DFT results

MgPt₃In₂ [P3̄m1]
functional: GGA-PBEsol
remark: without LO-TO splitting
ω_max(Γ): 253 cm-1

Ge2Si2C [R3m], +1.2% biaxial strain in the (0001) plane
functional: HSE
calculated electronic band gap: 0.0 eV

MgGeN2 [P63/mmc], on the lattice of FeGeN2
functional: HSE
electronic density of states near the Fermi level (within about 0.2 eV): 0.232 states/eV per atom

2H-YCuO₂ [P6₃/mmc]
functional: PET-OMat-S (machine-learned potential)
average volume per atom: 16 Å³/atom

SnB2O3Cl2 [P31m]
functional: RPA@r2SCAN
formation energy: -1.7 eV/atom

Pt₃Se₄TeS [Cm]
functional: vdW-DF3-opt2
formation energy: -0.4 eV/atom

GaAl₂BAs₄ [Pm]
functional: HSE
average volume per atom: 20 Å³/atom

NaCl-type calcium telluride, under 1.5 GPa
functional: RPA@r2SCAN
enthalpy difference with respect to the NiAs-type structure: -42.91 meV per atom

Sc₂Ir₃Zn [P3̄m1]
functional: SG4
calculated electronic band gap: 0.0 eV

TiNbGaAl [Pmmm], (100) biaxial strain, ε = +2%
functional: GGA-PBEsol
calculated electronic band gap: 0.0 eV

CsRb₂Na₃P₂ [R3̄m]
functional: r2SCANh
calculated minimum vertical band gap: 1.089 eV

In₃Ga₂P₃Bi₂ [R3m]
functional: GGA-PBEsol
average volume per atom: 27 Å³/atom

LuMoN₃ [Cmcm]
functional: rev-vdW-DF2+U
calculated electronic band gap: 0.6 eV

Ti2Pt2GeSi [R3m], -3% biaxial strain in the (0001) plane
functional: HSE
calculated electronic band gap: 1.5 eV

Y₃BiO₂S₄ [Cm]
functional: r²SCAN
reciprocal of the direction-averaged inverse hole effective mass: 1.512 m0
highest zone-center phonon frequency of the computed cell: 530.9 cm-1

La₂Fe₂Al₂C [C2/m]
functional: HSE12s
incompressibility: 74 GPa

NiNbTe [P3m1], using the NiSbTe cell parameters
functional: r2SCAN+rVV10
lowest ω_opt(Γ) (< 0 if imaginary): 126.0 cm-1

CsLiCdS₂ [I4̄m2]
functional: GGA-PBEsol
remark: without LO-TO splitting
ω_max(Γ): 330 cm-1

Na₄BaSb₂ [R3̄m]
functional: HSE
calculated electronic band gap: 1.4 eV

CsCaCO₃F [P6̄m2]
functional: evGW0@r2SCAN
calculated electronic band gap: 7.2 eV

cadmium metasilicate [Ibam], using the ZnSiO₃ cell parameters
functional: r²SCAN
mean NN distance: 1.728 Å
average Cd-site bond length (4 nearest neighbors): 2.158 Å

Ag₃ZnIn₂ [P4/mmm]
functional: GGA-PBEsol
c-axis resistivity–mean free path product: 12.02 10⁻¹⁶ Ω m²

Ag₂B₂Se₃S [P1]
functional: GGA-PBEsol
average electron effective mass: 0.54 m0

V₄Co₄SiGe₃ [P4̄3m], under 8 GPa
functional: SevenNet-0 (machine-learned potential)
remark: without LO-TO splitting
ω_max(Γ): 336 cm-1